First-principles data

[r²SCAN+rVV10] tetragonal Ca2Rh (I4/mmm, #139): permittivity at 633 nm (ε1) = -5.2, permittivity at 633 nm (ε2) = 7.3
[r²SCAN] YTiRuSi2 (I-4m2): permittivity at 633 nm (ε1) = 5.4, permittivity at 633 nm (ε2) = 23
[r²SCAN] orthorhombic Ag6InBi (Pmm2, #25): permittivity at 633 nm (ε1) = -16, permittivity at 633 nm (ε2) = 20
[r²SCAN] HfTiCu2Sn4 (P4mm): permittivity at 633 nm (ε1) = 3.4, permittivity at 633 nm (ε2) = 27
[r²SCAN] tetragonal Zr2Co2Al (P4/mbm, #127): permittivity at 633 nm (ε1) = 1.9, permittivity at 633 nm (ε2) = 26
[r²SCAN] tetragonal Mg5CuAu4 (P4/mmm, #123): permittivity at 633 nm (ε1) = -30, permittivity at 633 nm (ε2) = 14
[r²SCAN] tetragonal TiFeAs (P4/nmm, #129): permittivity at 633 nm (ε1) = -3.1, permittivity at 633 nm (ε2) = 24
[r²SCAN] hexagonal DyCuCd (P-62m, #189): permittivity at 633 nm (ε1) = 0.48, permittivity at 633 nm (ε2) = 14
[r²SCAN] orthorhombic Ni6Cu5As (Immm, #71): permittivity at 633 nm (ε1) = -8.4, permittivity at 633 nm (ε2) = 18
[r²SCAN+rVV10] Ca2BiS (R-3m): permittivity at 633 nm (ε1) = 0.84, permittivity at 633 nm (ε2) = 2.6
[r²SCAN+rVV10] BaRhGa (P4/nmm): permittivity at 633 nm (ε1) = 0.48, permittivity at 633 nm (ε2) = 15
[r²SCAN] tetragonal Ni9AlSi2 (P4/mmm, #123): permittivity at 633 nm (ε1) = -13, permittivity at 633 nm (ε2) = 29
[r²SCAN] triclinic Nb2V5Mo4 (P-1, #2): permittivity at 633 nm (ε1) = -3.5, permittivity at 633 nm (ε2) = 29
[r²SCAN] tetragonal GaZrSe (I4/mmm, #139): permittivity at 633 nm (ε1) = 6.8, permittivity at 633 nm (ε2) = 15
[r²SCAN] SrMg2AuGe (I4mm): permittivity at 633 nm (ε1) = 7.7, permittivity at 633 nm (ε2) = 20
[r²SCAN] monoclinic NbIr (P21/m, #11): permittivity at 633 nm (ε1) = 6.6, permittivity at 633 nm (ε2) = 25
[r²SCAN] monoclinic ordered ScMg1.5Zn1.5 (Pm, #6): permittivity at 633 nm (ε1) = -5.7, permittivity at 633 nm (ε2) = 17
[r²SCAN] YGa2 (Imma): permittivity at 633 nm (ε1) = 6.1, permittivity at 633 nm (ε2) = 21
[r²SCAN] YNi2Ga (Pmma): permittivity at 633 nm (ε1) = -7.1, permittivity at 633 nm (ε2) = 16
[r²SCAN] monoclinic Sr2In3Sn (Cm, #8): permittivity at 633 nm (ε1) = 8.7, permittivity at 633 nm (ε2) = 26
[r²SCAN] LaMgPd2Ge2 (P-3m1): permittivity at 633 nm (ε1) = -1.2, permittivity at 633 nm (ε2) = 6.8
[r²SCAN] Sr5Si4 (C2/m): permittivity at 633 nm (ε1) = 11, permittivity at 633 nm (ε2) = 11
[r²SCAN] hexagonal MgPd6As4 (P-6m2, #187): permittivity at 633 nm (ε1) = -4.9, permittivity at 633 nm (ε2) = 16
[r²SCAN] trigonal LiPdCd (P3m1, #156): permittivity at 633 nm (ε1) = -7.0, permittivity at 633 nm (ε2) = 15
[r²SCAN] hexagonal GaTi4N3 (P63/mmc, #194): permittivity at 633 nm (ε1) = -11, permittivity at 633 nm (ε2) = 30
[r²SCAN] hexagonal ScMo13P9 (P-6m2, #187): permittivity at 633 nm (ε1) = 3.7, permittivity at 633 nm (ε2) = 25
[r²SCAN+rVV10] La3P2Se (P-3m1): permittivity at 633 nm (ε1) = 8.5, permittivity at 633 nm (ε2) = 2.0
[r²SCAN] YRh3 (P63/mmc): permittivity at 633 nm (ε1) = -12, permittivity at 633 nm (ε2) = 30
[r²SCAN] hexagonal HfZn2 (P63/mmc, #194): permittivity at 633 nm (ε1) = -1.1, permittivity at 633 nm (ε2) = 15
[r²SCAN] MgPd6P (R-3): permittivity at 633 nm (ε1) = -4.8, permittivity at 633 nm (ε2) = 16
[r²SCAN] tetragonal Sc2HfNbO (P4/mmm, #123): permittivity at 633 nm (ε1) = -2.0, permittivity at 633 nm (ε2) = 22
[r²SCAN] monoclinic Ti2NiSb (P21/m, #11): permittivity at 633 nm (ε1) = 4.9, permittivity at 633 nm (ε2) = 21